Within r2SCAN+rVV10, P-3m1 Ta2C(0001) on P21/c La2Si2O7(011) is found to have a minimum distance across the interface d_min of 2.14 angstrom and a dipole-induced potential shift at the interface of 3.06 eV. hexagonal Ti₂AlC(0001) deposited on tetragonal Cu₂ZnSiTe₄(103) was studied in r2SCAN+rVV10, where its minimum distance across the interface d_min equals 2.60 angstrom and its dipole-induced potential shift at the interface equals -0.04 eV. rhombohedral antimony(0001) deposited on orthorhombic cadmium diphosphide (100) was studied in r2SCAN+rVV10, where its minimum distance across the interface d_min equals 2.86 angstrom and its dipole-induced potential shift at the interface equals 0.12 eV. I41/a BaWO4(001) on Fd-3m CoCr2O4(100) was studied in r2SCAN+rVV10, where its minimum distance across the interface d_min equals 2.02 angstrom and its dipole-induced potential shift at the interface equals -0.81 eV. Within r2SCAN+rVV10, I4/mmm WSi2(101) on P63/mmc LaSeF(10-10) is found to have a minimum distance across the interface d_min of 1.79 angstrom and a dipole-induced potential shift at the interface of 1.58 eV. Within r2SCAN+rVV10, orthorhombic copper diselenide (010) deposited on tetragonal Cu₂HgGeS₄(110) is found to have a minimum distance across the interface d_min of 2.33 angstrom and a dipole-induced potential shift at the interface of 0.07 eV. mullite-type Bi₂Al₄O₉(010) deposited on cubic copper niobium sulfide (110) was studied in r2SCAN+rVV10, where its minimum distance across the interface d_min equals 1.88 angstrom. Within r2SCAN+rVV10, face-centered cubic platinum(100) deposited on tetragonal zinc gallium telluride (100) is found to have a minimum distance across the interface d_min of 2.41 angstrom and a dipole-induced potential shift at the interface of 0.34 eV. tetragonal FeNi(100) deposited on trigonal lanthanum oxide (0001) was studied in r2SCAN+rVV10, where its minimum distance across the interface d_min equals 1.95 angstrom and its dipole-induced potential shift at the interface equals 1.67 eV. cubic HfRu(110) deposited on orthorhombic scandium(III) selenide (001) was studied in r2SCAN+rVV10, where its minimum distance across the interface d_min equals 2.63 angstrom and its dipole-induced potential shift at the interface equals 0.15 eV. Within r2SCAN+rVV10, tetragonal hafnium dihydride (101) deposited on antifluorite sodium telluride (111) is found to have a minimum distance across the interface d_min of 2.31 angstrom and a dipole-induced potential shift at the interface of 1.48 eV. P63/mcm Hf5Al3N(10-10) on P-4m2 CdZnTe2(100) [zincblende (110)] was studied in r2SCAN+rVV10, where its minimum distance across the interface d_min equals 2.63 angstrom and its dipole-induced potential shift at the interface equals 0.47 eV. rhombohedral perovskite LaCuO₃(11-20) deposited on monoclinic praseodymium niobate (010) was studied in r2SCAN+rVV10, where its minimum distance across the interface d_min equals 1.99 angstrom and its dipole-induced potential shift at the interface equals -0.41 eV. Pm-3m SrTiO3(100) on P212121 As2O5(100) was studied in r2SCAN+rVV10, where its minimum distance across the interface d_min equals 1.73 angstrom. trirutile zinc antimonate (101) deposited on trigonal silica(10-10) was studied in r2SCAN+rVV10, where its minimum distance across the interface d_min equals 1.61 angstrom. Within r2SCAN+rVV10, Pnma PdSi(011) on P63/mmc YCuO2(10-10) is found to have a minimum distance across the interface d_min of 1.66 angstrom and a dipole-induced potential shift at the interface of 1.59 eV.